DFT results

Ru (elemental ruthenium) (#194), pair of Mn atoms, each substituting for Ru,, supercell size: 96 sites | PBEsol on rescaled r²SCAN geometries (remark: not checked against measurements; the functionals find different magnetic states; only an order of magnitude, with no vibrational entropy) | log₁₀ K_pair at 100 °C (dilute-limit equilibrium ratio of pair concentration to the product of isolated-solute concentrations, all per host atom) 1.2 | log₁₀ K_pair at 400 °C (dilute-limit equilibrium ratio of pair concentration to the product of isolated-solute concentrations, all per host atom) 1.1
amorphous In-Ga-Zn oxide (In:Ga:Zn = 1:2:1), In atom (neighbours O at 2.11, 2.11, 2.12, 2.14, 2.20 and 2.38 Å; nearest metal Zn at 3.03 Å), defect-free, quenched sample 7 | r²SCAN ΔSCF (remark: not checked against measurements; a learned potential made the glass) | In 3d XPS binding energy shift vs. the mean over In atoms in the defect-free film -0.38 eV